DFT results

optB88-vdW//rev-vdW-DF2 gives surface decomposition of SiFI* to SiF* + I* on the Si termination of CoSi₂(111) (remark: the same calculation in rev-vdW-DF2 missed its lab check) an activation energy from the adsorbed reactant of 0.42 eV.
r2SCAN gives an O atom (bonded to 1 Ga and 2 Zn; 3.33 Å from the defect) at an O vacancy holding one H (charge +1; as H on metal; the missing O was bonded to 2 In and 1 Ga; nearest metals Ga at 1.8 Å, In at 2.0 Å, In at 2.4 Å, Zn at 3.2 Å and Zn at 3.3 Å) in amorphous InGaZnO4 (cooled at 3 K/ps) (remark: not checked against measurements; a learned potential made the glass; without the cell's charged background, about 0.2 eV higher per unit of positive charge; with the core hole its sign may differ) an initial-state O 1s core-level shift (CLS) from the mean O binding energy in the defect-free film of -0.44 eV and a ΔEB(O 1s, initial state) with respect to the same site in the defect-free cell of 0.04 eV.
RPBE//rev-vdW-DF2 gives Ru(acac)3 adsorbed on Ru(0001) precovered with 5.7 NH per nm² (1.59 nm² cell, acac: acetylacetonate) (remark: the same calculation in rev-vdW-DF2 missed its lab check on clean surfaces) a binding energy to the surface (negative if bound) of 2.17 eV and a change in adsorption energy relative to the clean surface (positive = weaker binding) of 1.12 eV.
PBE0-D3(BJ) on r²SCAN+rVV10 geometries gives one Cl2 molecule in Si₂₇C₁₈O₄₅H₅₄ model of organosilicate glass (SiCOH) with a methyl-to-silicon ratio of 2:3 (most favorable site in one cell, center to nearest glass atom 2.41 Å before insertion, shortest contact after insertion 2.86 Å for Cl–H) (remark: not checked against measurements; the glass is a bond-switching model; for the intact gas, which may also react with the glass) an E_sol (vs. free gas, < 0 if bound) of -0.41 eV.
r2SCAN predicts that Ta on Ga's site in GaAl7N8 (Cm) (an ordered alloy) has a nearest-neighbor Ta-N distance (charge state -1) of 1.95 Å and a magnitude of the Ta displacement from its lattice site for defect charge -1 of 0.30 Å.
HSE06 on r²SCAN geometries predicts that an O atom (bonded to 4 In at 2.13 to 2.28 Å) in non-crystalline In-Ga oxide of metal composition In:Ga = 2:1 (melt-quench model no. 1, without defects) (remark: such values missed their lab check; a learned potential made the glass) has a ¹⁷O quadrupole coupling constant (C_Q) of -3.00 MHz.
HSE06 predicts that nitrogen vacancy near the interface of (0001)-oriented Al₀.₂₅Ga₀.₇₅N with Al₂O₃ (depth 1.5 Å in Al₀.₂₅Ga₀.₇₅N from interface 1 (Ga-polar (0001) Al₀.₂₅Ga₀.₇₅N/Al₂O₃), site with 1 Al and 3 Ga neighbours) (remark: one site in one model) has a net magnetic moment (spin only) in charge state 0 of 1 Bohr magnetons, a minimum Ga–Ga distance across the vacancy (q = 0) of 2.81 Å and a maximum on-site spin moment from Hirshfeld partitioning, on Ga, charge state 0 of 0.29 Bohr magnetons.
r2SCAN predicts that a hydrogen interstitial defect adjacent to a hydrogen interstitial defect (Hᵢ–Hᵢ) in cuprite (cuprous oxide) (most stable geometry for each charge state) (remark: not checked against measurements) has an Ω_rel for q = +1 with EF at the valence-band maximum of 11.1 Å3 and a relaxation volume in charge state +1 with the Fermi level at the conduction band minimum of 14.0 Å3.
r²SCAN on r²SCAN+rVV10 geometries gives an O atom (bonded to H and C; donating an H bond to O) of intact adsorbed acetylacetone (enol) on bare GaAs(110) surface (coverage 0.74 × 10¹⁴ cm⁻²) (remark: less sure, as electrons probably drifted into a level that the hole pulls down) a final-state Bader charge of O, including the core-hole charge of -0.75 e and a Bader electron gain ΔN of the adsorbate in response to core ionization (overestimates the transferred charge) of 0.27.
ωB97M-V//ωB97X-D3(BJ) predicts that the gas-phase dissociation AlF3(OMe2)⁺ (in loosely held pieces) → AlF3 + Me2O⁺ (remark: not checked against measurements) has an energy of dissociation at 0 K of 0.31 eV.
transition-state theory on optB88-vdW//r²SCAN+rVV10 predicts that the reaction O-H* + Hf(MeCp)2Me2 → O-Hf(MeCp)Me2* + MeCpH (Hf(MeCp)2Me2 = dimethylbis(methylcyclopentadienyl)hafnium) on amorphous SiO2 with 4.1 OH per nm² (1.45 nm² cell, gas at 10 Pa) (remark: r2SCAN+rVV10 missed its lab check on sticking probabilities; one patch of a glass that a learned potential made; the saddle may be that of another motion; the slab has a lower form; with estimated vibrations) has a log10 of the rate constant from the adsorbed state in s⁻¹ at 250 °C of -0.5.
PBE0-D3(BJ) predicts that the gas-phase reaction InH2F → InH2 + F (remark: not checked against measurements) has an enthalpy of bond dissociation at 298 K of 483.0 kJ mol⁻¹ and an entropy change of the reaction at 298 K and 1 bar of 128 J/(mol K).